Computed values

r2SCAN run on BrNa₂O₆Sc (space group No. 148) finished: reciprocal of the direction-averaged inverse hole effective mass = 3.314 m₀
TM run on Ag₃CuTi₂ (space group No. 187), (112̄0) plane strained biaxially by +1.5%, remaining dimensions unchanged finished: density of states within about 0.2 eV of the Fermi energy = 0.785 states/eV per atom, E(ε) − E(0) = 5.804 meV per atom, ⟨σ∥⟩ (tension positive) = 4.309 GPa
r2SCAN run on ordered In₀.₆Ga₀.₄P₀.₆Sb₀.₄ (space group No. 160), uniaxial strain ∥ [11̄00]: +3%, transverse dimensions constant finished: E(ε) − E(0) = 7.211 meV per atom, σ (uniaxial, tension positive) = 2.759 GPa
LDA run on gamma titanium aluminide, uniaxial [001] strain of -1% finished: density of states within about 0.2 eV of the Fermi energy = 0.910 states/eV per atom, Fermi velocity averaged over the Fermi surface = 3.648 10⁵ m/s, E(ε) − E(0) = 0.448 meV per atom, σ (uniaxial, tension positive) = -0.947 GPa
PBEsol run on BiCd₂P₃Si₂ (space group No. 5) finished: transverse wave speed cT in a polycrystalline solid = 2.432 km s⁻¹, elastic-constant Debye temperature TD = 283.0 K
PBEsol run on BeS₂Zn (space group No. 156) finished: atomic volume = 16.6 Å3/atom
r2SCAN+D3(BJ) run on indium monosulfide (InS) (space group No. 139) finished: theoretical minimum direct band gap = 1.491 eV; vs experiment: InS (β, orthorhombic): smallest direct gap = 2.58 eV
HSE06 run on Si2CGe (space group P-4m2) finished: theoretical VBM–CBM gap = 0.51 eV
LAK run on SrAg5 (space group P6/mmm), +3% biaxial strain in the (11-20) plane, other dimensions held finished: density of states within about 0.2 eV of the Fermi energy = 0.403 states/eV per atom
PET-OMat-S (machine-learned potential) run on TaPd2Ni (space group P4/mmm) finished: compression modulus = 200 GPa
HSE06 run on Lu₂NiZn (space group No. 38) finished: softest optical mode frequency at q = 0 (negative if unstable) = 71.57 cm^-1
MS0 run on AgBr₄Cu₃ (space group No. 215) finished: reciprocal of the direction-averaged inverse hole effective mass = 0.668 m₀, excess enthalpy over a mechanical mixture of F4̄3m CuBr and F4̄3m AgBr = 12.26 meV per atom